monoclinic S1 Se4 Sn6 (space group No. 5)
functional: HSE06
remark: doubtful: it includes the strain energy of another functional's geometry
ΔE_mix vs. C2/m Sn6S5 and C2/m Sn6Se5: -1.529 meV atom⁻¹